PBEsol+DMFT gives a neutral iridium antisite on the molybdenum site in MoIr$_{2}$Co in I4/mmm (supercell of 32 atoms) a largest lasting moment of a d shell in the paramagnet of 0.624 μB and a largest instantaneous moment of a d shell of 1.754 μB.

DFT-HSE06 predicts that the (010) MoSi$_{3}$C$_{4}$ surface in Cm (slab thickness = 6.1 Å) (remark: doubtful: it includes the strain energy of another functional's geometry) has a surface energy of 2.2 J/m2.

DFT-r2SCAN predicts that the (110) Nb$_{2}$CN surface in Cmc2$_{1}$ (slab thickness = 4.1 Å) has a mean distance to the nearest neighbour of 2.085 Å, a distance between the film's outermost nuclei of 2.974 Å and a shortest distance between two atoms of 2.033 Å.

WC gives Pt$_{7}$Cu$_{2}$ in P-31m a density of states within about 0.4 eV of the Fermi level of 1.151 states/eV per atom.

DFT-HSE06 gives TiMo$_{2}$W$_{3}$PtAl in P1 a formation energy of -0.2 eV/atom.

DFT-PBEsol gives the (11-20) UCuGe surface in P-6m2 (slab thickness = 6.1 Å) a work function of 3.9 eV.

DFT (LDA) gives a neutral missing selenium atom (next to 3 Cd and 1 Pb) in PbCd$_{3}$SSe$_{3}$ in Pmm2 (supercell size: 32 atoms, reference: pure elements) (remark: doubtful: it includes the strain energy of another functional's geometry) a formation energy of 2.5 eV.

r2SCAN+rVV10 gives the (110) surface of YFeF6 in Fm-3m (8.7 Å film) a surface energy of 1.3 J/m2.

DFT-HSE06 gives Zr$_{2}$ZnIn in I4/mmm a density of states within about 0.2 eV of the Fermi level of 0.613 states/eV per atom and a mean Fermi velocity of 4.577 10⁵ m/s.

PET-OMAD-S (machine-learned potential) predicts that Ca$_{2}$Cu$_{2}$Sn in C2/c has a volume of 21 Å³/atom.

DFT-r2SCAN predicts that the (10-10) surface of TlNO2 in P3121 (11.1 Å film) has an electron affinity of 3.6 eV.

PET-MAD-S 1.6 (machine-learned potential) predicts that a neutral H interstitial in RhPd8 in I4/mmm (27-atom cell, Rh-rich) has a formation energy of 0.1 eV.

DFT-r2SCAN gives a neutral missing sulfur atom (site 1 of 2) in TlFeS$_{2}$ in C2/m (supercell of 32 atoms) (remark: doubtful) a mean outward shift of the defect site's first shell of neighbours of 0.406 Å and a largest shift of a host atom of 0.570 Å.

WC predicts that Co5Pt3Pd2 in P4/mmm has a density of states within about 0.4 eV of the Fermi level of 1.189 states/eV per atom, a spin polarisation near the Fermi level of -61.92 % and a largest spin moment on one atom of 1.912 μB.

DFT-r2SCAN predicts that Cu substituting for Zn in ZnSiN2 in I-42d (1 in 10) has a lattice constant a of 4.449 Å, a lattice constant c of 8.254 Å, a mean distance from the doped site to its 4 nearest neighbours of 2.032 Å and a change in volume per atom of -0.161 %.

DFT (LDA) gives the (101) surface of Mg4ScZn5 in P4/mmm (12.8 Å film) a calculated band gap of 0.0 eV.

DFT-PBEsol gives a neutral missing germanium atom (site 1 of 3) in La$_{2}$Pt$_{3}$InGe$_{4}$ in P-4m2 (supercell of 30 atoms) a density of states within about 0.4 eV of the Fermi level of 0.385 states/eV per atom.

DFT-HSE06 gives the (10-10) surface of Fe3As in P63/mmc (4.3 Å film) a net magnetic moment of 2.1 μB/atom.

DFT-r2SCAN predicts that a neutral missing niobium atom in tetragonal SrNbO$_{3}$ (supercell of 30 atoms) has a density of states within about 0.4 eV of the Fermi level of 0.089 states/eV per atom.

DD-RSH-CAM predicts that a substitutional carbon impurity at the silicon site in gamma-Ni$_{2}$SiO$_{4}$ (substitution level 1/4) has a calculated widest gap near the Fermi level of 5.898 eV, a calculated gap between filled and empty levels of 5.898 eV, a net spin moment of the cell of 16 μB and a largest spin moment on one atom of 1.834 μB.

DFT-r2SCAN gives Cd substituting for Mg (site 1 of 3) in Mg3Zr2Ga3 in Pmmm (1 in 12) a lattice constant a of 4.043 Å, a lattice constant b of 4.224 Å, a lattice constant c of 8.710 Å, a mean distance from the doped site to its 12 nearest neighbours of 2.996 Å and a change in volume per atom of -0.059 %.

rVV10 gives BiSb$_{3}$S$_{2}$Se$_{4}$ in Pm a volume of 28 Å³/atom.

N12 gives YRhSb in F-43m a lowest optical phonon at the zone centre (negative if imaginary) of 122.6 cm⁻¹.

DFT-HSE06 gives a substitutional phosphorus impurity at the arsenic site in a sheet of SnAs (substitution level 1/18) a calculated widest gap near the Fermi level of 1.849 eV and a calculated gap between filled and empty levels of 1.849 eV.